With r²SCAN+rVV10, we obtain for the reaction [C4H9S]* + Cu(hfac)2 → hfac* + [C4H9S]Cu(hfac) (Cu(hfac)2 = bis(hexafluoroacetylacetonato)copper) at a full inhibitor layer of butanethiol (bound by BuSH → C4H9S* + ½ H2; 6.1 per nm²), less one molecule per cell, on clean (111) facet of Cu (1.48 nm² periodic slab model) (remark: not checked against measurements; a surface atom is drawn up, over an unknown barrier; from a constrained structure, not a true saddle) an apparent barrier (transition state vs. separated reactants) of 1.32 eV.